DFT results

## Cu₅S₄ (I4̄2m)
linear response in r2SCAN results
electron-phonon coupling parameter λel-ph: 0.32

## Pd₃PtIn₄ (Im3̄m)
linear response in r2SCAN results
electron-phonon coupling parameter λel-ph: 0.69